Simulation summary

Q: What does PBE give for Ti<sub>3</sub>Te<sub>4</sub> (No. 12) (+1% biaxial strain in the (001) plane)?
A: The cell length a is 14.55 Å, the lattice constant b is 3.848 Å, the length of lattice vector c is 7.058 Å, the crystal density is 6.312 g/cc, the avg. NN distance r<sub>NN</sub> is 2.767 Å and the distance from titanium to the closest atom in its first coordination shell is 2.723 Å.

Task: estimate the PBEsol result for C2GaV (P3m1, #156) (+1.2% biaxial strain in the (0001) plane) (remark: doubtful).
Answer: volume 12 Å³ per atom

Q: What does PBE give for BAl<sub>2</sub>P<sub>2</sub>As (No. 44) (remark: doubtful)?
A: The CBM effective mass is 0.33 mₑ.

Task: estimate the HSE06@PBE result for NaZnAs (P4/nmm).
Answer: computed band gap E<sub>g</sub> 1.3 eV

Q: What does LDA give for MnP-type NiSi (Pnma) (-1% biaxial strain in the (010) plane) (remark: doubtful: the k-mesh, or the interpolation on it, may be too coarse)?
A: The D(E) averaged from about 0.2 eV below to about 0.2 eV above E<sub>F</sub> is 0.240 states/eV per atom.

Q: What does optB88-vdW give for SnZnSSe (P-6m2)?
A: The ΔE<sub>f</sub> is -0.4 eV/atom.

Q: What does MACE-MPA-0 (machine-learned potential) give for Sn<sub>2</sub>ScTaBe<sub>2</sub> (No. 164) (at 4 GPa)?
A: The volume is 17 Å³ per atom.

Q: What does PBE give for Ta<sub>2</sub>HfC<sub>3</sub> (No. 10) (remark: doubtful: it includes the strain energy of another functional's geometry)?
A: The ΔE<sub>f</sub> is -0.8 eV/atom.

Q: What does PET-OMAD-S (machine-learned potential) give for cubic perovskite rubidium lead iodide?
A: The VRH shear modulus G is 6.50 GPa, the modulus of elasticity (Hill average) is 17.25 GPa, the elastic stiffness coefficient c<sub>11</sub> is 42.79 GPa, the elastic stiffness coefficient c<sub>12</sub> is 3.54 GPa, the elastic stiffness coefficient c<sub>44</sub> is 2.41 GPa and the Voigt-Reuss-Hill Poisson ratio ν<sub>VRH</sub> is 0.327.

Task: estimate the PBE result for Cu<sub>3</sub>NiTi<sub>8</sub> (No. 123).
Answer: largest single-site spin moment (m<sub>max</sub>) 0.000 μ_B

Q: What does MACE-MPA-0 (machine-learned potential) give for Pb<sub>2</sub>LaNaO<sub>6</sub> (No. 38)?
A: The ΔE<sub>f</sub> is -1.7 eV/atom.

In experiments on CaS (NaCl type, Fm-3m), the smallest direct gap is 5.34 eV (single crystal, 2 K, direct gap at X point).
Q: What does HSE06 give for CaS (calcium sulfide) (No. 216)?
A: The computed smallest direct gap is 4.748 eV.